Computed values

BiCaS4Si (P4/nnc, tetragonal) by r²SCAN -> E_form -1.0 eV/atom
CN2Ti3 (C2/c, monoclinic) by r²SCAN -> E_form -1.7 eV/atom
AlAuCuInTe4 (I-4, tetragonal) by r²SCAN -> E_form -0.4 eV/atom
STeZr (C2/m, monoclinic) by r2SCAN+rVV10 -> E_form -1.4 eV/atom
P2S3 (P2_1/c, monoclinic) by r2SCAN+rVV10 -> E_form -0.2 eV/atom; vs lab value: P2S3 (phase not stated): formation enthalpy = -19.2 kcal/mol (298 K)
Ba5Fe4Ga2O21Si3Sr (P2, monoclinic) by r2SCAN+U -> E_form -2.7 eV/atom
B2IrTa (P-6m2, hexagonal) by GGA-PBEsol -> E_form -0.2 eV/atom
ThSb (Fm-3m) by r²SCAN -> E_form -1.1 eV/atom